low-cristobalite SiO2(101) (single-silanol coverage: 4.9 nm⁻²), band of the Hf-O stretch of OH bonded to Hf (one mode per cell) at the reacting site after the step O-Hf(NEtMe)(OH)2* + H2O → O-Hf(OH)3* + HNEtMe (earlier: Hf(NEtMe)4 binds at O-H and loses NEtMe as HNEtMe, then H2O replaces the grafted group's NEtMe with OH, releasing HNEtMe (twice)), supercell cross-section 1.6 nm² by r²SCAN+rVV10 (remark: not checked against measurements; the product may have lower forms) → infrared intensity (per cell, field normal to the surface) 94 km/mol